| compound | symmetry | system | theory | remark | lowest principal elastic dipole moment at charge 0 (positive sign: defect expands the lattice) [eV] | second-largest principal component of the elastic dipole tensor for charge state 0 (positive if the defect expands the lattice) [eV] | largest eigenvalue of the defect force-dipole tensor at charge 0 (positive when the defect expands the lattice) [eV] |
|---|---|---|---|---|---|---|---|
| 3C-SiC | F-43m | B on C's site next to interstitial H, in its lowest form at each charge | r²SCAN | not checked against measurements | 6.2 | 9.4 | 11.6 |